compound  space group  method  result
orthorhombic USr2KO5  Immm  r²SCAN+U  electron mass (along a) 2.3 m_e; electron mass (along c) 2.7 m_e; electron mass (along b) 2.8 m_e
KMn2VCl8  C2/m  r²SCAN+U+rVV10  electron mass (along a) 10 m_e; electron mass (along b) 15 m_e
orthorhombic UAuKSe3  Cmcm  r²SCAN+rVV10  electron mass (along c) 1.2 m_e; electron mass (along a) 6.5 m_e
rhombohedral Sr2NI  R-3m  r²SCAN+rVV10  electron mass (in the ab plane) 0.48 m_e; electron mass (along c) 0.57 m_e
monoclinic URbI6  C2/m  r²SCAN+rVV10  electron mass (at 7° from a) 1.8 m_e; electron mass (at 7° from the normal to the ab plane) 7.5 m_e
rhombohedral K2CaSe2O6  R-3m  r2SCAN  electron mass (in the ab plane) 1.6 m_e; electron mass (along c) 16 m_e
C4H5ON2I  P-1  r²SCAN+rVV10  electron mass (at 6° from b) 0.62 m_e; electron mass (at 14° from the normal to the bc plane) 9.6 m_e; electron mass (at 5° from the normal to the ab plane) 16 m_e
tetragonal CuNa2RbS2  I4/mmm  r²SCAN+rVV10  electron mass (in the ab plane) 0.44 m_e; electron mass (along c) 0.34 m_e
orthorhombic Sr2SiSe4  Pnma  r²SCAN+rVV10  electron mass (along c) 0.65 m_e; electron mass (along b) 0.68 m_e; electron mass (along a) 7.3 m_e
Na2AgUCl8  P2/m  r²SCAN+U  electron mass (normal to the ab plane) 39 m_e
monoclinic Bi3Se4Br  C2/m  r²SCAN+rVV10  electron mass (along b) 0.20 m_e; electron mass (at 20° from [101]) 0.68 m_e; electron mass (at 12° from [10−1]) 1.3 m_e
monoclinic Cr3Fe2MgO8  Cm  r²SCAN+U  electron mass (along b) 21 m_e; electron mass (along a) 33 m_e
rhombohedral PrRbS2  R-3m  r²SCAN+rVV10  electron mass (in the ab plane) 0.51 m_e; electron mass (along c) 0.71 m_e
trigonal Rb3LuAs2O8  P-3m1  r2SCAN  electron mass (in the ab plane) 0.42 m_e; electron mass (along c) 0.48 m_e
monoclinic Ba2SiS4  P21/c  r²SCAN+rVV10  electron mass (at 4° from a) 1.3 m_e; electron mass (along b) 2.3 m_e; electron mass (at 4° from the normal to the ab plane) 6.1 m_e
monoclinic CrIn2Tl2Cl6  C2/m  r²SCAN+U+rVV10  electron mass (at 2° from the normal to the ab plane) 4.2 m_e; electron mass (along b) 7.0 m_e; electron mass (at 2° from a) 16 m_e
monoclinic C11H8Br2N4  Cc  r²SCAN+rVV10  electron mass (along b) 3.1 m_e; electron mass (at 15° from a) 17 m_e
monoclinic KAgN2O6  C2/c  r2SCAN  electron mass (at 17° from the normal to the bc plane) 1.1 m_e; electron mass (along b) 1.7 m_e; electron mass (at 17° from c) 4.8 m_e
monoclinic C8H4N8Tl2  C2/c  r²SCAN+rVV10  electron mass (at 7° from the normal to the bc plane) 1.6 m_e; electron mass (along b) 5.2 m_e; electron mass (at 7° from c) 23 m_e
rhombohedral LaHBrCl  R3m  r²SCAN+rVV10  electron mass (in the ab plane) 4.0 m_e; electron mass (along c) 17 m_e
rhombohedral B6Sb  R-3m  r2SCAN  electron mass (in the ab plane) 0.18 m_e; electron mass (along c) 0.39 m_e
monoclinic SrCI  C2/m  r²SCAN+rVV10  electron mass (at 11° from the normal to the bc plane) 0.65 m_e; electron mass (along b) 0.90 m_e; electron mass (at 11° from c) 1.9 m_e
orthorhombic C5H4N2O2  Pnma  r²SCAN+rVV10  electron mass (along b) 1.9 m_e; electron mass (along a) 2.1 m_e; electron mass (along c) 2.4 m_e
Sr3B2Se6  C2/c  r²SCAN+rVV10  electron mass (at 2° from the normal to the bc plane) 1.1 m_e; electron mass (along b) 1.7 m_e; electron mass (at 2° from c) 6.7 m_e